Simulation summary

Formula	Space group	Case	Method	Remark	Result
B2Al2N3As	Cmm2	-	RPA@r2SCAN	-	formation energy -0.38 eV per atom
Sc5LaO9	Cm	uniaxial [010] strain of -2.4%, laterally clamped	r²SCAN	-	energy relative to the unstrained cell 6.631 meV/atom; uniaxial stress, positive in tension -7.553 GPa
Al2Ga2AsSb3	P3m1	+2% (11-20) biaxial strain, out-of-plane dimension fixed	r²SCAN	-	lowest optical phonon at the zone centre (negative if imaginary) 42.63 cm⁻¹
AlBN2	Pm	+2.4% biaxial strain in the (100) plane	HSE06	-	theoretical smallest direct gap 4.553 eV
GaInNa2Se4	I-4	-	PBE0-1/3	without LO-TO splitting	highest zone-center phonon 254 cm⁻¹
Ga2SbBi	I-42d	-	HSE06	-	volume 30.4 Å³ per atom
InHf2C MAX phase	P6_3/mmc	under 4 GPa	TPSS	-	volume 17.0 Å³ per atom
Sn3In5Au2	P1	-	HISS	doubtful	density of states within about 0.4 eV of the Fermi level 0.329 states/eV per atom; energy of mixing from AuSn4 and AuIn4 in the Ccce structure -16.16 meV/atom
L12 SnPt3	Pm-3m	biaxial ε∥ = -0.5%, (111) plane	SCAN	-	density of states within about 0.2 eV of the Fermi level 0.293 states/eV per atom; mean Fermi velocity 3.465 10⁵ m/s; energy relative to the unstrained cell 0.818 meV/atom; mean in-plane stress, positive in tension -1.565 GPa
Ba2SeH2	P-3m1	-	HSE06	-	theoretical smallest direct gap 3.345 eV
Y4Se3STe2	C2	-	SevenNet-l3i5 (machine-learned potential)	-	formation energy -1.77 eV per atom
Al2GaPAs2	P3m1	biaxial ε∥ = +1.2%, (0001) plane	HSE06	-	theoretical smallest direct gap 2.157 eV; energy relative to the unstrained cell 3.475 meV/atom; mean in-plane stress, positive in tension 2.106 GPa
CaAg2GaGe	I4mm	on the lattice of SrAg2GaGe	HSE06	-	lowest optical phonon at the zone centre (negative if imaginary) 43.65 cm⁻¹
AlAu2Ce	Fm-3m	constrained to the CeAu2In lattice	r²SCAN	doubtful	mean Fermi velocity 4.493 10⁵ m/s
KNa3S2	P-4m2	-	r2SCAN+D4	-	theoretical smallest direct gap 2.948 eV
InB3Sb2As2	Amm2	biaxial ε∥ = -1.5%, (001) plane	PBEsol	without LO-TO splitting	highest zone-center phonon 600 cm⁻¹